When the reaction Ru(tmm)(CO)3 → Ru(tmm)(CO)2* + CO (Ru(tmm)(CO)3 = tricarbonyl(trimethylenemethane)ruthenium) at a full inhibitor layer of aniline (bound by aniline → aniline*; 3.3 per nm²) on amorphous HfO2 with a surface F density of 6.7 nm⁻² (1.19 nm² cell) is calculated with optB88-vdW//r2SCAN+rVV10 (remark: not checked against measurements; one patch of a glass that a learned potential made; the slab has a lower form), the reaction energy to the adsorbed products, relative to the separated reactants is 1.15 eV and the reaction energy from the separated reactants to the separated products is 1.36 eV.
When the reaction MoCl5 → MoCl4* + Cl* at a full inhibitor layer of 1,3-diisopropylimidazol-2-ylidene (bound by IiPr → C9H15N2* + ½ H2; 1.7 per nm²) on pristine TiN(100) (1.78 nm² cell) is calculated with optB88-vdW//r2SCAN+rVV10 (remark: not checked against measurements; its electronic state is in doubt), the reaction energy to the adsorbed products, relative to the separated reactants is -3.02 eV.